Simulation summary

| Formula | Method | Remark | Sheet carrier density n_s [10¹²/cm²] | Average Φ_B [eV] | min. buckling of a nitride atomic layer [Å] | Electron gas depth [Å] | Subband energy separation [eV] |
|---|---|---|---|---|---|---|---|
| NbN on nitride planes Al·Al·Ga·Al·Al·Ga on GaN at +0% strain, In in channel plane 2 | LDA | planes in order from the GaN | 5.43 | 1.47 | 0.55 | 3.51 | 0.812 |